First-principles data

Q: What does vdW-DF give for a (111) film of Co (approximately 10 Å thick, with Pt on the outermost Co sites)?
A: The N(E$_{F}$) is 0.881 states/eV per atom, the spin polarization ratio near the Fermi energy is -65.99 % and the maximum atom-resolved spin moment is 1.725 μ_B.